Simulation summary

| formula | symmetry | system | functional | result |
|---|---|---|---|---|
| Au2InBi | No. 123 | -2.25% uniaxial deformation along [100], cell otherwise fixed | r²SCAN | density of states within about 0.2 eV of the Fermi level 0.402 states/eV per atom; mean Fermi velocity 10.65 10⁵ m/s; uniaxial stress, positive in tension -2.049 GPa |
| Cs2SO3 | No. 164 | - | GGA-PBEsol | static dielectric constant 8.4 |